Calculations on Mg3Cd3Zn4Sn2 [I4/mmm] with PET-OMAD-S (machine-learned potential) yield a Debye temperature ΘD from the average sound velocity of 181.2 K.
With PET-MAD-S 1.6 (machine-learned potential), we obtain for Fr2BaPbF6 [R3] a Debye temperature ΘD from the average sound velocity of 128.6 K.